{"formula": "Y2Pt4ZnIn3", "sg": "P-4m2", "xc": "r2SCAN meta-GGA", "density of states within about 0.2 eV of the Fermi energy [states/eV per atom]": 0.409}
{"formula": "RuNi2Al3", "sg": "P-3m1, trigonal", "case": "(11-20)-plane biaxial strain: +1.5%, cell clamped out of plane", "xc": "DFT (PBEsol)", "density of states within about 0.2 eV of the Fermi energy [states/eV per atom]": 0.525, "strain-induced change in total energy [meV/atom]": 7.235, "mean biaxial stress (tension positive) [GPa]": 6.012}
{"formula": "TaVS2Se2", "sg": "R3m, rhombohedral", "xc": "rev-vdW-DF2", "density of states within about 0.2 eV of the Fermi energy [states/eV per atom]": 0.682, "DOS spin polarization near E_F [%]": -25.70, "max. atomic spin moment m_s [Bohr magnetons]": 0.742}
{"formula": "MnB", "sg": "Cmcm", "case": "+1% biaxial strain in the (001) plane", "xc": "r2SCAN meta-GGA", "density of states within about 0.2 eV of the Fermi energy [states/eV per atom]": 0.352, "average Fermi velocity [10⁵ m/s]": 3.409, "DOS spin polarization near E_F [%]": 11.03, "max. atomic spin moment m_s [Bohr magnetons]": 2.351}
{"formula": "Hf2ReS3Se3", "sg": "Cm, monoclinic", "xc": "r2SCAN+D3(BJ)-ATM", "density of states within about 0.2 eV of the Fermi energy [states/eV per atom]": 0.169}
{"formula": "Pt3Au7", "sg": "Amm2, orthorhombic", "xc": "DFT (PBEsol)", "density of states within about 0.2 eV of the Fermi energy [states/eV per atom]": 0.509}
{"formula": "GdHgGa", "sg": "P6_3/mmc, hexagonal", "xc": "OFR2", "density of states within about 0.2 eV of the Fermi energy [states/eV per atom]": 0.478, "DOS spin polarization near E_F [%]": -11.30, "max. atomic spin moment m_s [Bohr magnetons]": 6.785}
{"formula": "Sc2AsSb", "sg": "R-3m, rhombohedral", "case": "-0.75% (10-10) biaxial strain", "xc": "SCAN", "density of states within about 0.2 eV of the Fermi energy [states/eV per atom]": 0.159, "average Fermi velocity [10⁵ m/s]": 6.792}